Simulation summary

[r2SCAN] monoclinic Co₃Pt₈ (C2/m): magnetic moment = 0.8 μB/atom
[PBEsol] hexagonal LuCo₃Be₂ (P6/mmm): magnetic moment = 0.3 μB/atom
[r2SCAN+rVV10] orthorhombic PrPd₂Sn₄ (Cmcm) (remark: 4f moments left out): magnetic moment = 0.0 μB/atom
[PBE0] zircon-type TaBO₄: magnetic moment = 0.0 μB/atom
[r2SCAN+rVV10] Rb2MoO4 (C2/m): magnetic moment = 0.0 μB/atom
[HSE06] monoclinic Ba₂Cu₂O₃ (C2/m): magnetic moment = 0.0 μB/atom
[r2SCAN] orthorhombic Ga₃BN₄ (Pmn2₁): magnetic moment = 0.0 μB/atom
[r2SCAN] triclinic CuNi₃O₆ (P1̄) (remark: the magnetic order is undecided): magnetic moment = 0.1 μB/atom
[r2SCAN] orthorhombic Rh₂HfSi (Cmcm): magnetic moment = 0.0 μB/atom
[r2SCAN] Rb2CdO2 (Pbcn): magnetic moment = 0.0 μB/atom
[r2SCAN] antifluorite Rh₂As: magnetic moment = 0.0 μB/atom
[r2SCAN+rVV10] monoclinic NbTe₄Br (C2/c): magnetic moment = 0.0 μB/atom